We ran r2SCAN meta-GGA on Ti6MnP2 (space group P-62m) and found that its volume is 14.7 Å³/atom.